Calculations on a neutral Rb-on-Ag antisite in Rb5AgSb2 in R-3m (32-atom cell, from the pure elements) with r2SCAN yield a formation energy of 1.33 eV.